DFT results

crystal; space group; system; method; remark; result
cooperite (PtS); -; -; r2SCAN; without LO-TO splitting; highest-frequency Γ mode without LO–TO splitting 474 cm^-1
LaRhAl4Si2; P4/mmm, no. 123; -; r2SCAN; -; heat of formation -0.7 eV per atom
NbW5; Cmmm, no. 65; -; PBEsol + SOC; -; "resistivity temperature coefficient α at 300 K 0.37 % per K; specific electrical resistance at 77 K 0.63 μΩ-cm; ρ_wire (8 nm, 300 K, best of three axes) 16 μΩ-cm; 300 K current-weighted mean free path of conduction electrons 22 nm; Drude relaxation time at 300 K 22 fs; electronic thermal conductivity κ_e at 300 K estimated using the Wiedemann-Franz law 150 W m⁻¹ K⁻¹"
Ca3Si3O8(OH)2; P-1, no. 2; free holes; HSE06 + SOC; The holes are so heavy that they may hop rather than move in bands, which the calculation assumes; "thermoelectric power at 300 K and a carrier density of 1e+18 cm⁻³ 678 μV/K; thermoelectric power at 300 K and a carrier density of 1e+19 cm⁻³ 480 μV/K; thermoelectric power at 300 K and a carrier density of 1e+20 cm⁻³ 281 μV/K; thermoelectric power at 300 K and a carrier density of 1e+21 cm⁻³ 82 μV/K"
Nb2S9; P-1, no. 2; -; r2SCAN and r2SCAN+rVV10; -; maximum polar LO phonon wavenumber 556 cm^-1
Pb3GeO5; P2_1, no. 4; -; HSE06; -; "high-frequency relative permittivity 4.76; refractive index 2.18; Δn 0.100; reflectivity below the band gap 0.138; electronic polarizability 20.6 Å³ per formula unit"
La3(TeO6)(BO3); P6_3, no. 173; -; r2SCAN; -; "F_vib including zero-point energy at 50 K 72 meV per atom; F_vib including zero-point energy at 100 K 70 meV per atom; F_vib including zero-point energy at 200 K 60 meV per atom; F_vib including zero-point energy at 298 K 43 meV per atom; F_vib including zero-point energy at 600 K -45 meV per atom; F_vib including zero-point energy at 1000 K -217 meV per atom"
Ba4O3; P-43m, no. 215; -; r2SCAN+rVV10; -; "F_vib including zero-point energy at 50 K 29 meV per atom; F_vib including zero-point energy at 100 K 23 meV per atom; F_vib including zero-point energy at 200 K -1 meV per atom; F_vib including zero-point energy at 298 K -35 meV per atom; F_vib including zero-point energy at 600 K -183 meV per atom; F_vib including zero-point energy at 1000 K -439 meV per atom"